DFT results

At the r2SCAN+rVV10 level, Hg4SeSTe2 (P4/mmm, #123) shows a DOS within ~0.2 eV of E_F of 0.500 states/eV per atom.
According to DFT (PBEsol), Ta2Nb2WP5 (R-3m, #166) has a DOS within ~0.2 eV of E_F of 0.724 states/eV per atom.
At the DFT (PBEsol) level, CoPt2Ni2Si4 (P3m1, #156) (+0.5% uniaxial strain along [0001]) shows a DOS within ~0.2 eV of E_F of 0.478 states/eV per atom, an energy relative to the unstrained structure of 0.102 meV atom⁻¹ and a uniaxial normal stress (compression negative) of 0.733 GPa.
According to DFT (PBE), Ni2AlGe (Fm-3m, #225) has a DOS within ~0.2 eV of E_F of 0.341 states/eV per atom and a mean Fermi velocity ⟨v_F⟩ of 7.148 10⁵ m/s.
According to r2SCAN+SOC, TaSi3C4 (Cm, #8) has a DOS within ~0.2 eV of E_F of 0.279 states/eV per atom.
At the rSCAN level, Mn3AlC (Pm-3m, #221) (-2.4% uniaxial strain along [110]) shows a DOS within ~0.2 eV of E_F of 0.750 states/eV per atom, a spin polarization P close to the Fermi level of -13.88 % and a highest spin magnetic moment among all atomic sites of 2.445 μ_B. When unstrained Mn3AlC (perovskite type, Pm-3m) is measured, the ordered moment is 1.25 μB (for Mn).
At the DFT (PBE) level, MoTiNiAl6 (P2, #3) (at 7.5 GPa) shows a DOS within ~0.2 eV of E_F of 0.576 states/eV per atom.
According to rSCAN, In3NSb2 (P3m1) has a DOS within ~0.2 eV of E_F of 0.206 states/eV per atom.
According to DFT (PBEsol), VMo2CrN4 (P-6m2) (+1.8% shear strain between [11-20] and [0001]) has a DOS within ~0.2 eV of E_F of 0.465 states/eV per atom, an energy relative to the unstrained structure of 2.406 meV atom⁻¹ and a shearing stress of 4.790 GPa.
According to rev-vdW-DF2, CuSnAl2S5 (P3m1, #156) (on the lattice of CuGeAl2S5) has a DOS within ~0.2 eV of E_F of 0.322 states/eV per atom.
At the DFT (PBEsol) level, rammelsbergite (nickel diarsenide) (+1.6% biaxial strain in the (001) plane, other dimensions held) shows a DOS within ~0.2 eV of E_F of 0.417 states/eV per atom, an energy relative to the unstrained structure of 7.177 meV atom⁻¹ and an average in-plane stress (σ_xx + σ_yy)/2 (tensile > 0) of 4.428 GPa.
At the DFT (r2SCAN) level, H-phase Ti2AlN (+1% biaxial strain in the (10-10) plane, other dimensions held) shows a DOS within ~0.2 eV of E_F of 0.459 states/eV per atom.
According to r2SCAN+rVV10, elemental tantalum (Im-3m, #229) has a DOS within ~0.2 eV of E_F of 1.246 states/eV per atom, a mean Fermi velocity ⟨v_F⟩ of 6.221 10⁵ m/s, a VRH shear modulus G of 69.16 GPa, an E_Hill of 186.6 GPa, a C11 of 280.5 GPa and a C12 of 168.1 GPa. When it is measured, the shear modulus is 69.2 GPa (bcc), the Young's modulus is 186.33 GPa (293 K), the C11 is 267 GPa (single crystal, 300 K) and the C12 is 154.46 GPa (cubic, single crystal, 298 K).
At the DFT (r2SCAN) level, PdNi (P-3m1, #164) (-3% biaxial strain in the (0001) plane) shows a DOS within ~0.2 eV of E_F of 1.507 states/eV per atom, a mean Fermi velocity ⟨v_F⟩ of 2.679 10⁵ m/s, a spin polarization P close to the Fermi level of -73.17 % and a highest spin magnetic moment among all atomic sites of 0.888 μ_B.
At the DFT (r2SCAN) level, BiRuO3 (R3c, #161) shows a DOS within ~0.2 eV of E_F of 0.606 states/eV per atom.
At the revPBE level, AlBNP (Cm) (+1% uniaxial strain along [001]) shows a DOS within ~0.2 eV of E_F of 0.131 states/eV per atom, an energy relative to the unstrained structure of 0.776 meV atom⁻¹ and a uniaxial normal stress (compression negative) of 2.144 GPa.